Simulation summary

formula & symmetry & theory & CIE 1976 lightness & color coordinate a* & b* (CIELAB color) & CIELAB chroma C* \\
\hline
LaNi2Cu2 & I4/mmm & DFT-r2SCAN & 79 & 2 & -5 & 5 \\
YAg$_{2}$In intermetallic & P6$_{3}$/mmc & DFT-r2SCAN & 74 & -3 & 1 & 3 \\
EuAuIn intermetallic & Pnma & DFT-r2SCAN & 79 & -1 & 3 & 3 \\
YIrAl$_{4}$ intermetallic & Cmcm & DFT-r2SCAN & 80 & 2 & 2 & 3 \\
La$_{3}$NiRh$_{2}$InSn$_{2}$ & Amm2 & DFT-r2SCAN & 77 & 1 & 3 & 3 \\
LaYGa$_{2}$Al$_{2}$ intermetallic & P-3m1 & DFT-r2SCAN & 72 & -3 & -5 & 6 \\
Mg2AuGa & P21/m & DFT-r2SCAN & 85 & -1 & 1 & 1 \\
Sr2Au4Zn5 & Fmmm & DFT-r2SCAN & 82 & 2 & 1 & 2 \\
titanium iron boride (Ti$_{3}$FeB$_{7}$) & Cmcm & DFT-r2SCAN & 77 & -1 & 2 & 2 \\
LaPd$_{6}$Cu$_{6}$ intermetallic & Immm & DFT-r2SCAN & 79 & 2 & 2 & 3 \\
Mg$_{5}$Rh$_{6}$In intermetallic & Immm & DFT-r2SCAN & 78 & 1 & 2 & 2 \\
CaRu4P12 & Im-3 & DFT-r2SCAN & 69 & -1 & -6 & 6 \\
LaMgSn intermetallic & P6$_{3}$/mmc & DFT-r2SCAN & 72 & 4 & -7 & 8 \\
Hf$_{4}$Ru$_{5}$In intermetallic & P4/mmm & DFT-r2SCAN & 75 & 2 & 0.00 & 2 \\
niobium antimonide (Nb$_{5}$Sb$_{4}$) & I4/m & DFT-r2SCAN & 75 & 0.00 & 2 & 2 \\
Th$_{2}$Pd intermetallic & I4/mcm & DFT-r2SCAN & 88 & -1 & 3 & 3 \\
nickel ruthenium indium boride (Ni$_{2}$RuInB) & P4/mmm & DFT-r2SCAN & 78 & 0.00 & 9 & 9 \\
SrPdAl9 & P63/mmc & DFT-r2SCAN & 86 & 1 & -3 & 3 \\
BaMg$_{9}$In$_{2}$ intermetallic & I4$_{1}$/amd & DFT-r2SCAN & 90 & 0.00 & -2 & 2 \\
NbRh$_{5}$Ga$_{4}$ intermetallic & P4/mmm & DFT-r2SCAN & 76 & 0.00 & 2 & 2 \\
Fe5Co & P-3m1 & DFT-r2SCAN & 79 & 0.00 & 5 & 5 \\
Zr6NiIr5 & Immm & DFT-r2SCAN & 73 & 4 & 3 & 5 \\
Rh2Al8Si & C2/m & DFT-r2SCAN & 81 & 1 & -3 & 3 \\
Nd$_{2}$Cu$_{2}$Cd intermetallic & P4/mbm & DFT-r2SCAN & 76 & -2 & 9 & 9 \\
strontium platinum oxide (SrPt$_{3}$O$_{4}$) & Pm-3n & DFT-r2SCAN & 66 & 10 & 7 & 12 \\
Pd2Se3 & C2/m & DFT-r2SCAN & 82 & -1 & 4 & 4 \\
TaNiP & Pnma & DFT-r2SCAN & 75 & 0.00 & 3 & 3 \\
SrCa$_{2}$Mg intermetallic & P4/mmm & DFT-r2SCAN & 87 & 0.00 & 14 & 14 \\
Zr4Cu3P8 & P-4m2 & DFT-r2SCAN & 77 & 0.00 & 4 & 4 \\
Ag$_{8}$Al$_{3}$ intermetallic & C2/m & DFT-r2SCAN & 86 & 0.00 & 5 & 5 \\
V$_{4}$GeSiC$_{2}$ & P-6m2 & DFT-r2SCAN & 76 & 2 & 7 & 7 \\
Ca$_{3}$Au intermetallic & Pnma & DFT-r2SCAN & 86 & -1 & 5 & 5 \\